First-principles data

r2SCAN meta-GGA predicts that the Σ3 (774)/(558)[1-10] asymmetric tilt grain boundary in bcc Nb (remark: may depend on the cell's size) has a shortest niobium-niobium distance of 2.49 Å.